Simulation summary

a-SiO2 terminated by OH at an areal density of 4.1 nm⁻², band of the rock of CH3 bonded to Si (the highest in wavenumber of 3 such; 2 modes per cell) at the reacting site after the step O-H* + SiMe3(NEt2) → O-SiMe2(NEt2)* + CH4, 1.5 nm² cell by rev-vdW-DF2 (remark: such values missed their lab check in r2SCAN+rVV10; one small patch, and a learned potential made the glass; the product may have lower forms) => harmonic freq. (intensity-weighted avg.) 818 cm⁻¹
wurtzite GaN (P63mc), Fe on Ga's site next to S on N's site, charge 0, spin 2, about Cs symmetry, nucleus: Fe with 3 N at 1.97 to 2.05 Å and 1 S at 2.29 Å, part of the defect and with the most spin by HSE (remark: transition-metal guests' couplings missed their lab check; the orbital term is left out, and may be large) => ⁵⁷Fe Fermi contact coupling -9.10 MHz, anisotropic ⁵⁷Fe hyperfine coupling constant b (A∥ = a + 2b) 5.68 MHz
bare Cu(111) slab, one impact of a neutral 25 eV Kr atom, incident along the normal, aimed at a point 0.1 Å from the highest Cu atom, on a line that passes 0.10 Å from Cu at the top and 1.36 Å from Cu 2.1 Å below the top, slab at 0 K, at the moment of the greatest force on the projectile by PBEsol on r2SCAN geometries (remark: not checked against measurements; one trajectory, not a mean) => potential energy change ΔE_pot from the resting slab and far-off projectile 11.65 eV
fluorinated monoclinic HfO2(-111), with 18.3 F per nm², surface Hf atom (bonded to 3 O and 4 F, and to C of the adsorbate; 2.2 Å below the adsorbate-free surface's top heavy atom) beside intact adsorbed AlEt3, coverage 0.76 per nm² by r2SCAN on r2SCAN+rVV10 geometries (remark: the surface is metastable, as it has a lower form; partly dissociated, with a bond stretched by over 18%; a bond of the surface opens) => Hf Bader charge (ground state) 2.62 e
a regular Si-Si bond near the interface of SiO2 on relaxed Si0.5Ge0.5(001), 0.7 Å into the Si0.5Ge0.5 from interface 2, total charge 0, reaction: Si-Si + H2 → Si-H + H-Si by HISS + transition-state theory with a kT/h prefactor (remark: one path at one site in one model; not checked against measurements) => base-10 logarithm of the zero-point-corrected forward rate in s⁻¹ at 125 °C -15.5, base-10 logarithm of the zero-point-corrected forward rate in s⁻¹ at 400 °C -3.7, log10 of the backward rate constant in s⁻¹, including ZPE correction, at 125 °C -3.2, log10 of the backward rate constant in s⁻¹, including ZPE correction, at 400 °C 3.6
amorphous indium gallium oxide with an atomic In:Ga ratio of 1:1, O atom (neighbours Ga at 2.00 Å (which has 6 O), Ga at 2.01 Å (5 O), In at 2.09 Å (4 O), In at 2.36 Å (6 O)), defect-free, quenched sample 6 by r2SCAN ΔSCF (remark: not checked against measurements; a learned potential made the glass) => O 1s core-level shift (CLS) from the mean O binding energy in the pristine film -0.01 eV
adsorbate-free AlN(10-10), ordered monolayer of the phosphonic acid C2H7O3P (R-PO(OH)2 → RPO3H* + H*, R = ethyl, H* on a surface anion), 4.32 molecules per nm², 2 per cell by BEEF-vdW on rev-vdW-DF2 geometries (remark: this kind of calculation missed its lab check; such changes were mostly too negative; protons moved, so the layer isn't quite the equation's product; the molecules pull a cation off the surface, and may etch it) => ΔWF upon coating (vacuum-level offset, band bending not included) -0.52 eV
cubic RhAl (Pm-3m), antimony at the aluminum position (Sb_{Al}), rich limits set by the pure elements or spontaneous vacancies, ignoring other compounds by RPBE on r2SCAN geometries (remark: not checked against measurements) => Sb impurity formation energy in the Rh-rich limit, referenced to bulk Sb 1.27 eV, Sb impurity formation energy in the Al-rich limit, referenced to bulk Sb 2.86 eV
amorphous indium zinc oxide with an atomic In:Zn ratio of 1:5, O atom (bonded to 4 Zn; 3.68 Å from the defect) at an O vacancy (charge +2; the missing O was bonded to 3 In and 1 Zn; nearest metals In at 2.3 Å, In at 2.4 Å, In at 2.7 Å, Zn at 2.8 Å and Zn at 3.2 Å) by r²SCAN (remark: not checked against measurements; a learned potential made the glass; without the cell's charged background, about 0.2 eV higher per unit of positive charge; with the core hole its sign may differ) => initial-state chemical shift of the O 1s binding energy from its mean in the defect-free film 0.61 eV, defect-induced initial-state shift in the O 1s binding energy of the same atom 0.03 eV
Cu diffusion along the symmetric tilt grain boundary of hcp Ru with boundary plane (20-21) and tilt axis [1-210] by GGA-PBEsol (remark: the same calculation in r2SCAN missed its lab check) => Q ∥ [1-210] (incl. any defect formation) 3.28 eV, Q ∥ [10-1-4] (incl. any defect formation) 4.67 eV, change in diffusion activation energy from bulk to boundary (direction of lowest activation energy) -1.74 eV, activation energy in the easiest direction minus the bulk value, plus the segregation energy -2.29 eV
β-Si3N4(0001) slab terminated by 6.0 NH2 and 6.0 NH per square nanometer of surface, Si atom (in Cl5H5HfN3Si2; bonded to 3 Cl and Si) of the adsorbed product of the step Hf-N-H* + Si2Cl6 → Hf-N-Si(SiCl3)Cl2* + HCl (earlier: HfCl4 binds at N-H and loses Cl as HCl, then NH3 replaces the grafted group's Cl with NH2, releasing HCl (three times); SiCl3 = trichlorosilyl), coverage 0.67 per nm² by HSE06 ΔSCF on r2SCAN+rVV10 geometries (remark: not checked against measurements; the product may have lower forms) => Si 2p3/2 XPS chemical shift referenced to the Si atom bonded to Si and 3 Cl in the free Si2Cl6 molecule -3.24 eV
CoCp(CO)2 adsorbed on Ge(100)-(2×1), with one OH and one H on each dimer, and every OH on the same side of the row, coverage 0.78 per nm², reacted: CoC7H6O3 (with OH from the surface, on Ge) by ωB97M-V//r2SCAN+rVV10 (remark: not checked against measurements; other products may be lower) => reactive adsorption energy from the gas (negative if exothermic) -0.92 eV
O vacancy with added H and OH near the interface of nitrided SiO2 on the polar faces of 4H-SiC, 0.9 Å into the amorphous SiO2 from interface 1, the Si face, (0001), of 4H-SiC against nitrided SiO2 by TASK (remark: one site in one model; a metastable level in HSE06; a lower structure may be missing; its rebonding leaves an atom further out short of a bond; the defect moves or rebonds away from this site; the same calculation in HSE06 missed its lab check) => thermodynamic transition level ε(+2/+1) relative to the 4H-SiC valence band maximum 1.71 eV
single Al adatom at a B-type step on Al(111) with 50% Ni in the edge row, at every other site by RPBE (remark: the same calculation in r2SCAN+rVV10 missed its lab check on metal adatoms; the adatom is metastable, as it's lower once it enters or rearranges the surface; the clean slab's structure differs between functionals; the added element's arrangement is assumed) => adatom adsorption energy at the lower step edge, referenced to the isolated atom (negative if bound) -3.117 eV
GaAl7N8 (Cm), Sc on Al's site, an ordered alloy, on the 2a site with 4 N neighbours at a mean 1.90 Å, in the growth that favours it most, with chemical potentials relative to the elements of -3.06 eV for Sc and -1.96 eV for Al by r2SCAN with HSE06 band edges + a polaron self-interaction correction (remark: not checked against measurements) => ΔE_f(q = +1) with the Fermi energy at the VBM 1.19 eV
aqueous H2O2 oxidizing the Si-Si bond of the silicon model cluster SiF3-SiF3, 3 further explicit waters, etchant at 1 mol/L, multistep oxidation by PBE0-D3(BJ)/SMD//B3LYP-D4 (remark: this method missed its lab check; the change with temperature is unreliable) => log10 of the Eyring rate constant per bond (s⁻¹) at 80 °C and 1 M etchant 8.5
amorphous 1:3:2 indium-gallium-zinc oxide, O vacancy with one H 3.9 Å away (charge 0; as H on metal; the missing O was bonded to 2 Ga and 1 Zn; the metals nearest to the vacant site are Zn at 1.4 Å, Ga at 1.9 Å, Ga at 2.3 Å, Zn at 3.1 Å and Zn at 3.7 Å) by HSE (remark: not checked against measurements; a learned potential made the glass) => ΔE vs. the mean of the q+1 and q−1 charge states (state q never stable if ΔE > 0) 1.20 eV
amorphous gallium zinc oxide with an atomic Ga:Zn ratio of 2:1, Zn atom (bonded to 4 O; 2.45 Å from the defect) at interstitial H (charge -1; as a hydroxyl; nearest metals Ga at 2.4 Å, Zn at 2.4 Å, Zn at 2.5 Å, Ga at 3.0 Å and Ga at 3.4 Å) by HSE06 on r2SCAN geometries (remark: such values missed their lab check; a learned potential made the glass; metals trap two of the electrons; includes a lasting rearrangement of the glass) => electric quadrupole interaction constant C_Q(⁶⁷Zn) 23.6 MHz
the transition state of the gas-phase protolysis SiH2IN(CH3)2 + HI → SiHI2N(CH3)2 + H2, singlet path by ωB97X-D3(BJ) => forming H-H bond distance 0.86 angstrom, forming H···H Mayer bond order 0.53
gaseous MnMe(CO)4, name: tetracarbonyl(methyl)manganese by binary-encounter-Bethe (BEB) theory on G0W0 levels//ωB97X-D3(BJ) (remark: not checked against measurements) => total electron impact ionisation cross-section at 10 eV 0.353 Å², total electron impact ionisation cross-section at 12 eV 0.983 Å², total electron impact ionisation cross-section at 15 eV 2.07 Å², total electron impact ionisation cross-section at 20 eV 5.42 Å², total electron impact ionisation cross-section at 30 eV 11.4 Å², total electron impact ionisation cross-section at 50 eV 17.0 Å²
titanium-doped GaAs (F-43m) with a dopant concentration of 6.9×10²⁰ atoms/cm³ (3.12% of the gallium replaced), periodic array of neutral dopants, at the undoped r2SCAN lattice, site symmetry -42m, no spin-orbit coupling by r²SCAN (remark: not checked against measurements; another form is close in energy, and other methods may prefer it) => VBM shift upon doping, with host-core alignment -0.102 eV, retained spectral weight at the valence band maximum (VBM) 92 %, percentage contribution of titanium to the valence band maximum (VBM) 4.6 %, VBM spin splitting (minority − majority) 0.018 eV, shift of the conduction band minimum on doping, referenced to the host atomic cores 0.057 eV, retained spectral weight at the conduction band minimum (CBM) 91 %
B2H6 adsorbed on fluorinated rutile TiO2(110), with 5.2 terminal F and 5.2 bridging F per nm², coverage 0.87 per nm², intact by rev-vdW-DF2//r2SCAN+rVV10 (remark: not checked against measurements; depends on the slab's thickness; the surface is metastable, as it has a lower form; at best metastable, as a reacted form is lower in r2SCAN+rVV10) => adsorbate binding energy E_b (more negative = stronger binding) -0.19 eV
ZrSiO4 with an amorphous structure, one Kr atom, at one cell's bottleneck, in a ring of 2 Zr, 4 Si and 6 O atoms, centred 1.66 Å from the nearest atom of the undisturbed glass, closest contact Kr to O 2.57 Å by transition-state theory on r2SCAN+rVV10 (remark: not checked against measurements; a learned potential made the glass; bonds of the glass change; uncertain by an order of magnitude or more; a real film may be far more permeable) => base-10 logarithm of the gas permeability of that cell in mol/(m·s·Pa) at 25 °C in the dilute limit -87.0, base-10 logarithm of the gas permeability of that cell in mol/(m·s·Pa) at 200 °C in the dilute limit -60.1, base-10 logarithm of the gas permeability of that cell in mol/(m·s·Pa) at 400 °C in the dilute limit -46.5, base-10 logarithm of the gas permeability of that cell in mol/(m·s·Pa) at 900 °C in the dilute limit -32.7
diamond cubic Si, sodium-gold pair (Na_{i}–Au_{Si}), in its lowest form at each charge by DD-r2SCAN (remark: the spin is unsure) => P_min (q = 0), lowest principal value of the elastic dipole tensor P_ij (P > 0 for expansion) 0.5 eV, middle principal value of the elastic dipole tensor P_ij at q = 0 (positive = expands the crystal) 14.1 eV, elastic dipole tensor, max. principal value (q = 0, > 0 for expansion) 15.1 eV
cubic Mo (Im-3m), (100) cleavage through a layer of substitutional V on Mo sites, 2.52 V per nm² or 1 per 4 primitive cells of the plane, neutral cell, cut between atomic planes 1.58 Å apart by r²SCAN (remark: r2SCAN probably overstates the clean faces' magnetism) => rigid decohesion energy at an opening of 0.25 Å 0.449 J/m², rigid decohesion energy at an opening of 0.45 Å 1.210 J/m², rigid decohesion energy at an opening of 0.59 Å 1.810 J/m², rigid decohesion energy at an opening of 0.65 Å 2.068 J/m², rigid decohesion energy at an opening of 0.9 Å 3.109 J/m², rigid decohesion energy at an opening of 1.4 Å 4.766 J/m²
amorphous Ga-Zn oxide (Ga:Zn = 1:1), O atom (neighbours Ga at 1.81 Å (which has 4 O), Zn at 1.92 Å (4 O), Zn at 2.01 Å (4 O); 3.58 Å from the defect) at an O vacancy holding one H (charge -1; as H on metal; the missing O was bonded to 2 Ga and 2 Zn; nearest metals Ga at 1.7 Å, Zn at 2.1 Å, Ga at 2.3 Å, Zn at 2.4 Å and Zn at 2.8 Å) by r²SCAN (remark: such values missed their lab check; a learned potential made the glass; it may ionize in a larger cell; metals trap two of the electrons) => C_Q (e²qQ/h) of ¹⁷O 5.42 MHz, EFG asymmetry parameter η 0.25
bare GaAs(110), surface Ga atom (bonded to 3 As, and to S of the adsorbate; 0.2 Å below the adsorbate-free surface's top heavy atom) beside the adsorbed product of the step H2S → SH* + H* (H2S dissociates at a bond to H), coverage 0.74 per nm² by HSE06 ΔSCF on r2SCAN+rVV10 geometries (remark: its lab check passed, but had no case like this; its calibration, in a metal, may not carry over; the product may have lower forms) => Ga 2p3/2 BE (vs. E_vac of the adsorbate-free surface, one-point calibration to experiment) 1121.77 eV
amorphous In-Ga oxide (In:Ga = 2:1), O atom (bonded to 4 In at 2.11 to 2.25 Å), defect-free, quenched sample 5 by r²SCAN (remark: such values missed their lab check; a learned potential made the glass) => C_Q (e²qQ/h) of ¹⁷O -2.33 MHz, EFG asymmetry parameter η 0.47
Pd in place of one Ni atom 0.1 Å below the Ni/Si-terminated NiSi(010) surface, axes b < a < c by BEEF-vdW on rescaled rev-vdW-DF2 geometries (remark: the same calculation in rev-vdW-DF2 missed its lab check on pure metals) => energy to replace one nickel atom with palladium, using solid palladium and ferromagnetic solid nickel as reservoirs -0.31 eV, segregation energy E_seg with respect to the same type of site at a depth of 5.0 Å (negative if this site is favoured) -0.65 eV
hexagonal NbSi2 (P6_222), tin at the niobium position (Sn_{Nb}), rich limits set by the pure elements or spontaneous vacancies, ignoring other compounds by PBEsol on r2SCAN geometries (remark: not checked against measurements) => Sn impurity formation energy in the Nb-rich limit, referenced to bulk Sn 5.07 eV, Sn impurity formation energy in the Si-rich limit, referenced to bulk Sn 3.09 eV
rhombohedral ZnInGaO4 (R3m), bromine at the oxygen position (Br_{O}), ordered model, (1 Ga + 3 Zn)-coordinated O site, charge +1 by GGA-PBEsol (remark: its small supercell probably lowers the symmetry) => Br self-force constant along the softest principal axis 8.1 eV/Å², on-site force constant of Br along the intermediate principal axis 9.1 eV/Å², maximum principal value of the onsite force-constant tensor Φ_ii of the bromine atom 9.1 eV/Å²
hexagonal Pd2Si (P-62m), yttrium at the palladium position (Y_{Pd}), the lowest of the inequivalent sites by PBEsol on r2SCAN geometries (remark: not checked against measurements) => heat of solution of yttrium (references: bulk Y and bulk Pd) -0.49 eV